First-principles data

When amorphous Sb40Te45S15 is calculated with r2SCAN with HSE06's shift (remark: a learned potential made the glass; this method failed a lab check: Tauc gap, between like materials), the calculated Tauc band gap is 0.738 eV.
We ran r2SCAN with HSE06's shift on amorphous yttrium zirconium oxide (Y₀.₇₈Zr₀.₂₂O₁.₆₁) (remark: a learned potential made the glass) and found that its calculated Tauc band gap is 5.33 eV and its refractive index at 633 nm is 2.010.
When amorphous Al58Si24Nb18 oxide is calculated with r2SCAN with HSE06's shift (remark: a learned potential made the glass), the calculated Tauc band gap is 4.72 eV and the refractive index at 633 nm is 1.738.
We ran r2SCAN with HSE06's shift on amorphous As20In8Se46Te26 (remark: a learned potential made the glass; this method failed a lab check: Tauc gap, between like materials) and found that its calculated Tauc band gap is 1.07 eV.
We ran r2SCAN with HSE06's shift on a-Te-Ge-Si (36 at.% Ge and 27 at.% Si, balance Te) (remark: a learned potential made the glass; this method failed a lab check: Tauc gap, between like materials) and found that its calculated Tauc band gap is 0.616 eV.
When amorphous Si oxynitride with 17% N is calculated with r2SCAN with HSE06's shift (remark: a learned potential made the glass), the calculated Tauc band gap is 6.05 eV and the refractive index at 633 nm is 1.552.
When amorphous hafnium tantalum lutetium oxide (Ta/(Hf+Ta+Lu) = 0.3, Lu/(Hf+Ta+Lu) = 0.27) is calculated with r2SCAN with HSE06's shift (remark: a learned potential made the glass), the calculated Tauc band gap is 5.05 eV and the refractive index at 633 nm is 2.063.
When amorphous Hf60Y24Al9Ta7 oxide is calculated with r2SCAN with HSE06's shift (remark: a learned potential made the glass), the calculated Tauc band gap is 5.28 eV and the refractive index at 633 nm is 2.056.
We ran r2SCAN with HSE06's shift on amorphous aluminum zirconium silicon oxide (Al₀.₇₈Zr₀.₁₂Si₀.₁O₁.₆₁) (remark: a learned potential made the glass) and found that its calculated Tauc band gap is 5.74 eV and its refractive index at 633 nm is 1.713.
When amorphous hafnium aluminum oxide (Al/(Hf+Al) = 0.35) is calculated with r2SCAN with HSE06's shift (remark: a learned potential made the glass), the calculated Tauc band gap is 5.71 eV and the refractive index at 633 nm is 1.970.
We ran r2SCAN with HSE06's shift on amorphous Hf63Zr16Al11Y10 oxynitride with 47% N (remark: a learned potential made the glass) and found that its calculated Tauc band gap is 3.36 eV and its refractive index at 633 nm is 2.408.
We ran r2SCAN with HSE06's shift on a-S-As-Ge (19 at.% As and 6 at.% Ge, balance S) (remark: a learned potential made the glass; this method failed a lab check: Tauc gap, between like materials) and found that its calculated Tauc band gap is 2.28 eV.
When amorphous Ge36S64 is calculated with r2SCAN with HSE06's shift (remark: a learned potential made the glass; this method failed a lab check: Tauc gap, between like materials), the calculated Tauc band gap is 2.37 eV.
We ran r2SCAN with HSE06's shift on a-Te-Se-Ge (42 at.% Se and 13 at.% Ge, balance Te) (remark: a learned potential made the glass; this method failed a lab check: Tauc gap, between like materials) and found that its calculated Tauc band gap is 0.953 eV.
When amorphous Si38Sb30Te32 is calculated with r2SCAN with HSE06's shift (remark: a learned potential made the glass; this method failed a lab check: Tauc gap, between like materials), the calculated Tauc band gap is 0.705 eV.
We ran r2SCAN with HSE06's shift on amorphous Zr61Si39 oxide (remark: a learned potential made the glass) and found that its calculated Tauc band gap is 5.40 eV and its refractive index at 633 nm is 1.925.
We ran r2SCAN with HSE06's shift on a-S-Sb-Ge-Se (31 at.% Sb, 18 at.% Ge and 10 at.% Se, balance S) (remark: a learned potential made the glass; this method failed a lab check: Tauc gap, between like materials) and found that its calculated Tauc band gap is 1.01 eV.
When a-Ge-Se-Sb (44 at.% Se and 6 at.% Sb, balance Ge) is calculated with r2SCAN with HSE06's shift (remark: a learned potential made the glass; this method failed a lab check: Tauc gap, between like materials), the calculated Tauc band gap is 0.640 eV.
We ran r2SCAN with HSE06's shift on amorphous Ge27As26Se35S12 (remark: a learned potential made the glass; this method failed a lab check: Tauc gap, between like materials) and found that its calculated Tauc band gap is 1.34 eV.
When a-ZrYON (23.3 at.% Zr, 13.1 at.% Y, 58.5 at.% O and 5.1 at.% N) is calculated with r2SCAN with HSE06's shift (remark: a learned potential made the glass), the calculated Tauc band gap is 4.00 eV and the refractive index at 633 nm is 2.173.
When amorphous Al82Ba18 oxide is calculated with r2SCAN with HSE06's shift (remark: a learned potential made the glass), the calculated Tauc band gap is 5.66 eV and the refractive index at 633 nm is 1.696.
When amorphous Sb20Si13Te35Se32 is calculated with r2SCAN with HSE06's shift (remark: a learned potential made the glass; this method failed a lab check: Tauc gap, between like materials), the calculated Tauc band gap is 1.08 eV.
When a-Te-Ge-In (16 at.% Ge and 13 at.% In, balance Te) is calculated with r2SCAN with HSE06's shift (remark: a learned potential made the glass; this method failed a lab check: Tauc gap, between like materials), the calculated Tauc band gap is 0.647 eV.
When amorphous tantalum lanthanum oxide (La/(Ta+La) = 0.36) is calculated with r2SCAN with HSE06's shift (remark: a learned potential made the glass), the calculated Tauc band gap is 4.98 eV and the refractive index at 633 nm is 2.059.